First-principles data

We ran r2SCAN on the F-vacancy pair (F_O–V_Al) in alpha-Al₂O₃ [R3̄c] (in the q = -2 charge state) (remark: such values missed their lab check, which had only other elements) and found that its ΔEB(Al 2p) w.r.t. perfect bulk (initial-state approx., 1 atom, 5.8 Å from defect center) is -0.95 eV.

We ran r2SCAN on Zn on Al's site next to interstitial H in wurtzite AlN [P63mc] (charge 0) (remark: such values missed their lab check, which had only other elements) and found that its initial-state Al 2p core-level binding-energy shift relative to the perfect crystal, averaged over 3 atoms 2.9 Å from the defect center is 0.12 eV, its initial-state Al 2p core-level binding-energy shift relative to the perfect crystal, averaged over 4 atoms 3.1 Å from the defect center is -0.17 eV and its initial-state Al 2p core-level binding-energy shift relative to the perfect crystal, averaged over 3 atoms 3.4 Å from the defect center is -0.02 eV.